Computed values

HSE06 gives Be on Ga's site next to Mg on Ga's site in wurtzite GaN (space group P63mc) (remark: the host may rearrange around Be_Ga–Mg_Ga(+1)) a complex binding energy (Be(Ga)^0 + Mg(Ga)^0 + h⁺ ⇌ (Be(Ga)-Mg(Ga))^+, > 0 is attractive) of 0.70 eV. r²SCAN predicts that the boron–sulfur complex (B(Ga)–S(As)) in zinc-blende gallium arsenide has a complex binding energy (B(Ga)^0 + S(As)^+ ⇌ (B(Ga)-S(As))^+, > 0 is attractive) of -0.33 eV. HSE06 gives the boron–vacancy complex (B(Si)–V(Si)) in 4H-silicon carbide (remark: B_Si–v_Si can rearrange into a lower defect; v_Si can rearrange into a lower defect) a complex binding energy (B(Si)^- + V(Si)^0 ⇌ (B(Si)-V(Si))^-, > 0 is attractive) of 0.21 eV, a complex binding energy (B(Si)^- + V(Si)^- ⇌ (B(Si)-V(Si))^2-, > 0 is attractive) of -0.27 eV and a complex binding energy (B(Si)^- + V(Si)^2- ⇌ (B(Si)-V(Si))^3-, > 0 is attractive) of -0.52 eV. PBE0 predicts that the magnesium–yttrium complex (Mg(Zr)–Y(Zr)) in baddeleyite (zirconia) (remark: the host may rearrange around Mg_Zr(+1)) has a complex binding energy (Mg(Zr)^+ + Y(Zr)^- ⇌ (Mg(Zr)-Y(Zr))^0, > 0 is attractive) of 0.64 eV. HSE06 predicts that the sulfur–copper complex (S(O)–Cu(i)) in m-hafnium oxide (remark: the host may rearrange around S_O–Cu_i(+8); S_O–Cu_i(+8) may not be converged; S_O(+8) may not be converged; a level of S_O–Cu_i may be missing) has a complex binding energy (Fermi level at the host's own trapped hole's level, > 0 is attractive) of -3.35 eV. PBE0 gives the hafnium–fluorine complex (Hf(In)–F(i)) in bixbyite indium oxide (space group Ia-3) (remark: Hf_In–F_i can rearrange into a lower defect; F_i can rearrange into a lower defect) a complex binding energy (Hf(In)^+ + F(i)^0 ⇌ (Hf(In)-F(i))^+, > 0 is attractive) of 0.48 eV and a complex binding energy (Hf(In)^+ + F(i)^- ⇌ (Hf(In)-F(i))^0, > 0 is attractive) of 0.76 eV. HSE06 gives Mg on Al's site next to Mg on Al's site in alpha-Al2O3 (space group R-3c) a complex binding energy (Fermi energy at mid-gap, > 0 is attractive) of -0.48 eV, a complex binding energy (Fermi energy at the conduction band edge, > 0 is attractive) of -0.48 eV and a complex binding energy (neutral pair from neutral constituents, > 0 is attractive) of 0.31 eV. HSE06 gives the gallium–vacancy complex (Ga(Hf)–V(O)) in ordered Hf0.5Zr0.5O2 (space group Pc) (ordered alloy structure) a complex binding energy (Ga(Hf)^0 + V(O)^2+ ⇌ (Ga(Hf)-V(O))^2+, > 0 is attractive) of 0.78 eV, a complex binding energy (Ga(Hf)^- + V(O)^2+ ⇌ (Ga(Hf)-V(O))^+, > 0 is attractive) of 1.13 eV, a complex binding energy (Ga(Hf)^- + V(O)^0 ⇌ (Ga(Hf)-V(O))^-, > 0 is attractive) of 1.27 eV, a complex binding energy (Ga(Hf)^- + V(O)^- ⇌ (Ga(Hf)-V(O))^2-, > 0 is attractive) of 1.27 eV and a complex binding energy (Ga(Hf)^- + V(O)^2- ⇌ (Ga(Hf)-V(O))^3-, > 0 is attractive) of 1.38 eV. PBE0 predicts that the germanium–tin complex (Ge(Si)–Sn(Si)) in alpha-quartz silica (space group P3_221) has a complex binding energy (Ge(Si)^0 + Sn(Si)^0 ⇌ (Ge(Si)-Sn(Si))^0, > 0 is attractive) of -0.02 eV and a complex binding energy (Ge(Si)^0 + Sn(Si)^- ⇌ (Ge(Si)-Sn(Si))^-, > 0 is attractive) of 0.12 eV. HSE06 gives the nitrogen–zinc complex (N(O)–Zn(Ga)) in IGZO (InGaZnO4) (space group P2/m) (ordered alloy structure) (remark: the host may rearrange around N_O–Zn_Ga(+4); N_O–Zn_Ga(+4) may not be converged; N_O(+4) may not be converged) a complex binding energy (N(O)^4+ + Zn(Ga)^0 ⇌ (N(O)-Zn(Ga))^4+, > 0 is attractive) of 1.70 eV. HSE06 gives the arsenic–chlorine complex (As(Si)–Cl(i)) in diamond cubic silicon a complex binding energy (As(Si)^+ + Cl(i)^+ ⇌ (As(Si)-Cl(i))^2+, > 0 is attractive) of -0.33 eV and a complex binding energy (As(Si)^+ + Cl(i)^0 + e⁻ ⇌ (As(Si)-Cl(i))^0, > 0 is attractive) of 0.96 eV. HSE06 predicts that C on O's site next to F on O's site in beta-Ga2O3 (space group C2/m) (remark: the host may rearrange around C_O–F_O(+3); the host may rearrange around C_O(+2)) has a complex binding energy (C(O)^2+ + F(O)^+ ⇌ (C(O)-F(O))^3+, > 0 is attractive) of -0.31 eV.